Simulation summary

Formula, Symmetry, System, Method, Remark, Result
the aqueous cleavage of the Ge-O bond of Ge(OH)F2-OSiH3 (a cluster model of SiGe's oxide) by H3PO4, -, "3 further explicit waters, etchant at 1 mol/L, associative path", ωB97M-V/SMD//B3LYP-D4, this method missed its lab check, "Gibbs energy of the reactant complex relative to the separated reactants (25 °C) 10.3 kJ/mol; Gibbs energy of the first transition state relative to the separated reactants (Ge-O forms and H transfer, 25 °C) 15.5 kJ/mol; Gibbs energy of the first intermediate relative to the separated reactants (adduct, 25 °C) -8.9 kJ/mol; Gibbs energy of the second transition state relative to the separated reactants (Ge-O forms, 25 °C) 4.4 kJ/mol; Gibbs energy of the second intermediate relative to the separated reactants (adduct, 25 °C) -18.6 kJ/mol; Gibbs energy of the third intermediate relative to the separated reactants (adduct, 25 °C) -9.7 kJ/mol"
(100) LiF surface, -, "reaction Li* + F* + Hacnac(g) → Li vacancy + Li(acnac)(g) + HF(g) (acnac = 4-iminopent-2-en-2-olate) at a top Li atom (originally bonded to 5 F), 1.18 nm² cell", rev-vdW-DF2//r2SCAN+rVV10, r2SCAN+rVV10 missed its lab check on which materials etch, overall reaction energy per atom removed 3.56 eV
F-terminated bixbyite In₂O₃(111) (3.4 F nm⁻²), -, "reaction In(OCH3)2* + F* → In vacancy + InF(OCH3)2(g) at a top In atom (originally bonded to 3 O and 3 F), 1.78 nm² cell", HSE06-D3(BJ)//r2SCAN+rVV10, not checked against measurements, desorption energy of the etch product 6.70 eV
the gas-phase oxidative addition Ru(chd)(CO)2 + H2S → RuH(chd)(SH)(CO)2, -, "chd: 1,3-cyclohexadiene", ωB97X-D3(BJ), "a species has a lower, rearranged form; the path may end in a higher isomer of the product", Hirshfeld charge on the Ru in the product 0.30 e
the reaction CH3OH* → CH3O* + H* on Mo(321) precovered with 6.3 Br per nm², -, 1.11 nm² cell, harmonic transition-state theory on optB88-vdW//rev-vdW-DF2, the same calculation in rev-vdW-DF2 missed its lab check on clean surfaces' barriers; any barrier to entering the layer is left out, "log10 of the reaction probability per collision from the gas (300 °C, if the layer doesn't block it) -0.1"
orthorhombic NiSi, "Pnma, orthorhombic", "substitutional lanthanum on the nickel site (La_Ni), rich limits set by the pure elements or spontaneous vacancies, ignoring other compounds", RPBE on r2SCAN geometries, not checked against measurements, "solution energy (Ni-rich, La from bulk La) 4.31 eV; solution energy (Si-rich, La from bulk La) 3.39 eV"
O vacancy near the amorphous HfO₂/amorphous Al₂O₃ interface, -, 0.1 Å into the amorphous Al2O3 from interface 1, DFT-r2SCAN, one site in one model; the glass itself may hold the carrier; the defect moves or rebonds away from this site; a lower structure may be missing; the same calculation in HSE06 missed its lab check, transition level above valence band of amorphous HfO2 (+2/-1) 4.09 eV
(111) CaF₂ surface, -, "reaction Ca* + 2 F* + 2 SiBr4(g) → Ca vacancy + CaBr2(g) + 2 SiFBr3(g) at a top Ca atom (originally bonded to 7 F), 1.52 nm² cell", HSE06-D3(BJ)//r2SCAN+rVV10, r2SCAN+rVV10 missed its lab check on which materials etch, overall reaction energy per atom removed 4.82 eV
wurtzite AlN, P63mc, "Mg on Al's site next to interstitial H, charge -1, spin 1/2, about Cs symmetry, nucleus: Mg with 4 N at 2.02 to 2.05 Å, part of the defect, 2.32 Å from the atom with the most spin", DFT-HSE06, this charge is never the stable one, quadrupole coupling eQVzz/h of ²⁵Mg 2.31 MHz; field-gradient asymmetry η 0.41; net spin on the atom (in its Voronoi cell) -0.002 electrons; net p spin on the atom (in its PAW sphere) -0.001 electrons
"hydroxylated α-cristobalite SiO₂(101) (single silanols, 4.9 OH/nm²)", -, "band of the Ge-O stretch of OH bonded to Ge (mixed with the motion of the slab's own bonds; the lower in wavenumber of 2 such; one mode per cell) at the reacting site after the step Ge-O-H* + Hf(NMe2)4 → Ge-O-Hf(NMe2)3* + HNMe2 (earlier: GeCl4 binds at O-H and loses Cl as HCl, then H2O replaces the grafted group's Cl with OH, releasing HCl (three times)), 1.6 nm² cell", DFT-PBEsol, the product may have lower forms, mean length of the stretching bonds 1.771 Å
clean InAs(111)B-2×2, -, "reaction Zn(CH3)2(g) → ZnCH3* + CH3* (dissociative adsorption) at two atoms of one trimer (bare As and bare As), 1.92 nm² cell", r2SCAN+rVV10, -, zero-point correction to the adsorption energy before reaction 0.04 eV
"Rh/Rh(111), single adatom at a B-type step with alternating Rh and In edge atoms", -, -, RPBE, "the same calculation in r2SCAN+rVV10 missed its lab check on barriers; the adatom is metastable, as it's lower once it enters or rearranges the surface; the added element's arrangement is assumed", Ehrlich-Schwoebel barrier by exchange (descent saddle less terrace saddle) 0.038 eV